DFT results

PET-OMat-S (machine-learned potential) predicts that FeCr (space group Pm-3m, #221) has an enthalpy of mixing ΔH_mix with respect to pure Im-3m chromium and Im-3m iron of 158.4 meV per atom.